SrPbSO6 in P312 by r2SCAN (remark: without LO-TO splitting) => ω_max(Γ) 713 1/cm
Nb4Mo3Ru intermetallic in Pmmm, No. 47 by LDA => computed VBM–CBM gap 0.00 eV
zinc monosulfide (ZnS) in P3m1, No. 156, -1% biaxial strain in the (10-10) plane by mBJ => computed smallest valence-to-conduction band gap at the same k-point 3.720 eV; vs observed: unstrained ZnS (β, F-43m): band gap 3.6 eV (0 K)
Hf2RuPd in Fm-3m by PBEsol => bulk modulus 187 GPa
InCuSb2 in Cmmm by TM => mean atomic volume 23.8 A^3/atom
W2SO5 in P4mm, +1.5% biaxial strain in the (110) plane, other dimensions held by PBE0 (remark: without LO-TO splitting) => ω_max(Γ) 1080 1/cm
SiS in Cmc21, +2% biaxial strain in the (010) plane by HSE06+D3(BJ) => mean atomic volume 21.8 A^3/atom
GeSi3O8 in P2/m by DD-PBE0 => computed smallest valence-to-conduction band gap at the same k-point 7.129 eV
Si4C3Ge in I-42m, No. 121, +0.8% uniaxial strain along [001] by PBEsol => mean atomic volume 12.5 A^3/atom
Cd2Si2AsN3 in C2, No. 5 by LDA (remark: doubtful: it includes the strain energy of another functional's geometry) => alloy formation enthalpy from the I-42d parent compounds CdSiAs2 and CdSiN2 138.0 meV per atom
Sr4NiPtCu2P4 in Imm2, No. 44 by PBEsol+DMFT => largest long-lived d-shell local moment in the paramagnetic state 0.084 μB, largest unscreened (instantaneous) d-shell local moment 0.925 μB, quasiparticle mass enhancement 1/Z 1.126
In3Te4 (indium telluride) in R-3m, No. 166, +1.5% uniaxial strain along [1-100] by LDA => DOS near EF (about ±0.2 eV) 0.253 states/eV per atom, E_strained − E_unstrained 1.196 meV per atom, longitudinal stress in uniaxial tension (+) or compression (−) 0.859 GPa